PET-MAD (a learned potential) run on As hopping along Si²⁺-O-Si⁴⁺ at a thick Si(001)/SiO2 interface, model F (across 25: Si-O-Si 159°) finished: formation energy relative to the atom in crystalline Si = 4.01 eV, energy change in the hop = 0.186 eV
r2SCAN (CP2K, on a learned potential's structure) run on Ge jump along the Si3+–O–Si4+ linkage in SiO2/Si(110) interface model D (across site 28, Si–O–Si bond angle of 158°) finished: formation energy relative to the atom in crystalline Si = 4.18 eV, energy change in the hop = -0.163 eV
HSE06 (VASP, on relaxed structures) run on Si jump along O-Si⁴⁺-O around site 29 (Si-O-Si bond angles of 148° and 131°) in Si(111)/SiO2 interface model A strained by +5.0% finished: formation energy relative to the atom in crystalline Si = 2.04 eV, migration barrier = 2.92 eV
PET-MAD (a learned potential) run on Ge hopping along Si¹⁺-C(for O)-Si⁴⁺ at a Si(110)/SiO2 interface, model D (across 8: Si-O-Si 128°) finished: formation energy relative to the atom in crystalline Si = 1.28 eV, migration barrier = 1.08 eV
PET-MAD (a learned potential) run on Hg hopping along O-Si⁴⁺-O at a Si(111)/SiO2 interface, model E (around 1: Si-O-Si 121° and 128°) at -1.5% strain finished: formation energy relative to the atom in crystalline Si = -1.54 eV, migration barrier = 5.24 eV
HSE06 (CP2K, on a learned potential's structure, spin orbit: False) run on Sb hopping along Si³⁺-O-Si⁴⁺ at a thick rough Si(001)/SiO2 interface, model E (across 7: Si-O-Si 129°) finished: formation energy relative to the atom in crystalline Si = 2.17 eV, migration barrier = 1.17 eV
PET-MAD (a learned potential) run on Si⁰→Si¹⁺→O migration step of carbon at the (110)-oriented Si/SiO2 interface (structural model C, entry no. 47, Si–Si = 2.35 Å, Si–O–Si = 141°) subjected to -2.0% strain finished: formation energy relative to the atom in crystalline Si = 1.23 eV, energy change in the hop = 2.47 eV
hybrid DFT (HSE06) run on O jump along the O–Si(4+)–O linkage around site 12 (∠Si–O–Si = 138° and 133°) in Si(001)–SiO2 interface model B strained by +2.0% finished: formation energy relative to the atom in crystalline Si = 4.76 eV, energy change in the hop = -0.468 eV, migration barrier = 1.44 eV